{"formula": "tetragonal Mn8 Pd1", "sg": "No. 139", "case": "cell parameters taken from PdNi8", "xc": "optB88-vdW", "density of states within about 0.2 eV of the Fermi energy [states/eV per atom]": 1.319}